Computed values

O vacancy with added H and Cl near the interface of Si4O5N2 on Si(001), 0.3 angstroms inside the Si4O5N2 (amorphous) from interface 1; DFT (r2SCAN) (remark: one site in one model; one charge is only metastable; its depth differs with its charge; the same calculation in HSE06 missed its lab check); trap energy ET − EV for the +1/0 transition, referenced to the Si valence band -1.36 eV
interstitial O near the interfaces of Hf0.5Zr0.5O2 over SiO2 on Si(001), 0.6 Å into Si from interface 1, upper Si(001)/SiO2 interface, 2 Si bonds at q = 0, 2 Si bonds at q = -2; HISS (remark: one site in one model; one charge is only metastable; its rebonding leaves an atom further out short of a bond; the defect moves or rebonds away from this site; not converged with the cell's size; its depth differs with its charge; the same calculation in HSE06 missed its lab check); trap energy ET − EV for the 0/-1 transition, referenced to the Si valence band 2.26 eV; trap energy ET − EV for the 0/-2 transition, referenced to the Si valence band 1.72 eV
interstitial O near the interfaces of HfO2 over SiO2 on Si(110), within the amorphous SiO2 layer, 0.7 Å from its boundary with the upper (110) face of Si (interface 1), q = 0: bound to 2 Si, q = -2: bound to 2 Si; hybrid DFT (HSE06) (remark: one site in one model; a metastable level; its rebonding leaves an atom further out short of a bond; its depth differs with its charge; this method missed its lab check); trap energy ET − EV for the -1/-2 transition, referenced to the Si valence band 1.09 eV; E_CBM(Si) − ε(-1/-2) 0.04 eV; (-1/-2) charge transition level above the VBM of amorphous SiO2 4.65 eV; energy from the -1/-2 transition level up to the amorphous SiO2 CBM 2.82 eV; (-1/-2) charge transition level above the VBM of amorphous HfO2 3.94 eV; energy from the -1/-2 transition level up to the amorphous HfO2 CBM 1.61 eV
interstitial H near the interface of SiO2 on Si(001) (model 2), 1.3 Å into the Si from interface 1, bonded to 2 Si at charge +1, bonded to 1 Si at charge -1; hybrid DFT (HSE06) (remark: one site in one model; this method missed its lab check); trap energy ET − EV for the +1/0 transition, referenced to the Si valence band 0.56 eV; E_CBM(Si) − ε(+1/0) 0.57 eV; (+1/0) charge transition level above the VBM of amorphous SiO2 4.32 eV; energy from the +1/0 transition level up to the amorphous SiO2 CBM 3.15 eV; trap energy ET − EV for the 0/-1 transition, referenced to the Si valence band 0.89 eV; E_CBM(Si) − ε(0/-1) 0.24 eV